| Formula | Space group | System | Functional | Remark | Result | measured |
|---|---|---|---|---|---|---|
| Ga3Co4Mg | No. 166 | - | PET-OMat-S (machine-learned potential) | without LO-TO splitting | highest Γ-point phonon frequency 347 cm^-1 | - |
| Al4Ru5Mn(110) slab | No. 123 | film 4.2 angstroms in thickness | PBEsol+SOC | - | theoretical energy band gap 0.00 eV | - |
| tetragonal CaCl2(101) slab | - | film 10.4 angstroms in thickness | r²SCAN+D3(BJ) | - | theoretical direct gap Eg,dir 5.838 eV | bulk CaCl2 (Pnnm): band gap = 10.5 eV (single crystal, XPS and quantum yield) |
| Au2NaKSe2 | No. 38 | Se_Au (q = 0) center, 24 atoms/cell | BLYP | - | theoretical width of the largest electronic gap close to EF 1.649 eV; theoretical E_LUMO − E_HOMO 0.000 eV | - |
| PtTa4 | No. 87 | - | DFT-HSE06 | - | theoretical energy band gap 0.00 eV | - |
| Pd7Cr3 | No. 12 | - | DFT-PBEsol | not the ground state; without LO-TO splitting | highest Γ-point phonon frequency 237 cm^-1 | - |
| Ni5Ir(110) slab | No. 12 | film 12.8 angstroms in thickness | DFT-HSE06 | doubtful: the cells may be in different spin or electronic states, so their differences needn't come from the stated change | electronic DOS in a window of about ±0.2 eV centered on the Fermi energy 0.240 states/eV per atom; spin polarization around the Fermi energy -11.79 %; maximum local spin moment 1.222 Bohr magnetons | - |
| Rb2SrZn2Se2S2 | Cm | - | DFT (LDA) | - | electron effective mass m* 0.22 m_0 | - |
| In4PdLa | No. 63 | - | DFT-HSE06 | - | electronic DOS in a window of about ±0.4 eV centered on the Fermi energy 0.295 states/eV per atom | - |
| TiSi2 | No. 153 | Cd_Ti center, on 1 of 9 sublattice sites | DFT-r2SCAN | - | electronic DOS in a window of about ±0.4 eV centered on the Fermi energy 0.351 states/eV per atom | - |
| HfSe5 | No. 63 | two-dimensional (2D) nanosheet, 1L nanosheet | MACE-MPA-0 (machine-learned potential) | doubtful: it includes the strain energy of another functional's geometry | E_f -0.61 eV/atom | - |
| AgCo(11-20) slab | No. 156 | film 4.0 angstroms in thickness | DFT-HSE06 | - | theoretical energy band gap 0.00 eV | - |
| InZr3 | No. 139 | - | r²SCAN+D3(BJ)-ATM | - | electronic DOS in a window of about ±0.4 eV centered on the Fermi energy 0.881 states/eV per atom | - |
| hexagonal PdTe | - | V_Pd (q = 0) center, Te-rich case, periodic cell with 32 atoms | OFR2 | doubtful: it includes the strain energy of another functional's geometry | formation energy -0.18 eV | - |
| PdLi2Br6 | No. 162 | H_i (q = 0) center, pure-element reservoirs, 27-atom supercell | DFT (LDA) | doubtful: it includes the strain energy of another functional's geometry | formation energy 0.01 eV | - |
| L10 AlMn | - | Ge_Al center, on 1 of 16 sublattice sites | r²SCAN+rVV10 | doubtful: it includes the strain energy of another functional's geometry | ΔE_sub 0.43 eV | - |